Simulation summary

We ran PBEsol on Co4Ni5PtCu2 (I4/mmm) and found that its energy of mixing from Co2Pt3Cu and Co2Ni3Cu in the P4/mmm structure is -0.827 meV/atom, its Poisson's ratio (Hill average) is 0.293, its longitudinal speed of sound in a polycrystal is 5.862 km/s, its transverse speed of sound in a polycrystal is 3.174 km/s and its elastic Debye temperature is 474.4 K.

We ran optB88-vdW on Co4Ni3Pt3Cu2 (I4/mmm, #139) (remark: doubtful: it includes the strain energy of another functional's geometry) and found that its energy of mixing from Co2Pt3Cu and Co2Ni3Cu in the P4/mmm structure is -19.78 meV/atom.